Simulation summary

With transition-state theory on r2SCAN+rVV10, we obtain for the reaction O-H* + HfCp(NMe2)3 → O-Hf(C5H5)(NMe2)2* + HNMe2 (HfCp(NMe2)3 = (cyclopentadienyl)tris(dimethylamido)hafnium) at a full inhibitor layer of 1,2,4-triazole (bound by triazole + OH* → C2H2N3* + H2O; 3.4 per nm²), less one molecule per cell, on a-SiO2 (4.1 OH/nm²) (in-plane cell area 1.45 nm², pressure of the gas 10 Pa) (remark: not checked against measurements; from a constrained structure, not a true saddle; one patch of a glass that a learned potential made; the slab has a lower form; with estimated vibrations) an Arrhenius activation energy E_a with the adsorbed state as initial state, T = 250 °C of 0.46 eV, a log10 of the frequency factor for reaction of the adsorbed molecule in s⁻¹ at 250 °C of 10.2, a log10 of the first-order rate constant for reaction of the adsorbed species, in s⁻¹, at 250 °C of 5.8, a common logarithm of the rate coefficient for the reverse process (per second) at 250 °C of 1.6 and a log10 of the reactive sticking probability at 250 °C of -5.5.